Computed values

NbMo2B6 (space group #191) by r2SCAN meta-GGA => formation energy -0.44 eV atom⁻¹
CaHgO2 (space group #166) by r2SCANh => formation energy -1.91 eV atom⁻¹
Cd3GaSb3 (space group P-1) by r2SCAN+rVV10 => formation energy -0.02 eV atom⁻¹
EuRe2B6 (space group Immm) by DFT (PBE) => formation energy -0.37 eV atom⁻¹
CeReC2 (space group Pnma) by r2SCAN meta-GGA => formation energy -0.23 eV atom⁻¹
LiMgGaF6 (space group P42nm) by r2SCAN meta-GGA => formation energy -3.30 eV atom⁻¹
ErNi4As2 (space group #136) by r2SCAN meta-GGA => formation energy -0.66 eV atom⁻¹
ScAsO4 (space group #13) by r2SCAN meta-GGA => formation energy -2.38 eV atom⁻¹
CsYMgCl6 (space group #149) by r2SCAN meta-GGA => formation energy -2.44 eV atom⁻¹
Mg2P2Se6 (space group #148) by r2SCAN meta-GGA => formation energy -0.73 eV atom⁻¹
ordered Cs0.75Li0.25Sn (space group #63) by r2SCAN meta-GGA => formation energy -0.42 eV atom⁻¹
Hf3Ir2Pt13Sn2 (space group P2/m) by DFT (PBE) => formation energy -0.75 eV atom⁻¹
stannite Cu2HgSnSe4 (space group #121) by r2SCAN+rVV10 => formation energy -0.32 eV atom⁻¹
CaPtO3 (space group #148) by r2SCAN+rVV10 => formation energy -1.75 eV atom⁻¹
CsVOS2 (space group #12) by DFT (PBE) => formation energy -1.41 eV atom⁻¹
TiGeO3 (space group #148) by r2SCAN+rVV10 => formation energy -2.48 eV atom⁻¹